Simulation summary

## BiMg2AlTe2 (space group P3m1)
r2SCAN+rVV10 results
remark: with spin-orbit coupling
E$_{compound}$ − E$_{competing}$ phases: 52 meV atom⁻¹

## HgCdAsBr (space group No. 10)
r2SCAN+rVV10 results
E$_{compound}$ − E$_{competing}$ phases: 27 meV atom⁻¹

## PoTe (space group P-3m1)
r2SCAN+rVV10 results
remark: with spin-orbit coupling
E$_{compound}$ − E$_{competing}$ phases: 61 meV atom⁻¹

## OsBeSi (space group No. 43)
r2SCAN results
E$_{compound}$ − E$_{competing}$ phases: -111 meV atom⁻¹